Simulation summary

DFT-HSE06 gives interstitial H next to interstitial O in monoclinic HfO2 (P21/c) (net spin 1 μB at charge -2 and 0 μB at charge -3, in a metastable form at charge -3) (remark: one charge is never the lowest (negative U); the pair isn't bound at some charges; one vibration describes it poorly; from an extrapolated curve; such values missed their lab check) a S (q = -3, from the q = -2 geometry) of 96.

DD-r²SCAN gives interstitial H in zinc-blende ZnS (F-43m) (net spin 0 μB at charge +1 and 1 μB at charge 0) (remark: a lower electronic state was found; one charge is never the lowest (negative U); one vibration describes it poorly; from an extrapolated curve; such values missed their lab check) a S (q = 0, from the q = +1 geometry) of 56.

DD-r²SCAN gives the Zr$_{Si}$-Al$_{Si}$ complex in alpha-quartz SiO$_2$ (#154) (net spin 2 μB at charge +1 and 1 μB at charge 0, in a metastable form at charge 0) (remark: it has rearranged away from the named sites; the same atoms are lower as another defect; one vibration describes it poorly; such values missed their lab check) a S (q = +1, from the q = 0 geometry) of 47, a ħΩ (charge +1, +1/0 configuration coordinate) of 32 meV, a S (q = 0, from the q = +1 geometry) of 73 and a ħΩ (charge 0, +1/0 configuration coordinate) of 34 meV.

DD-r²SCAN predicts that the H$_{i}$-F$_{O}$ complex in corundum (Al$_2$O$_3$) (net spin 0 μB at charge +2 and 1 μB at charge +1, in a metastable form at charge +2) (remark: one charge is never the lowest (negative U); the pair isn't bound at some charges; one vibration describes it poorly; such values missed their lab check) has a S (q = +2, from the q = +1 geometry) of 35, a ħΩ (charge +2, +2/+1 configuration coordinate) of 144 meV, a ħΩ (charge +1, +2/+1 configuration coordinate) of 72 meV and a PL band width W(0 K) for hole capture by the +1 state of 0.72 eV.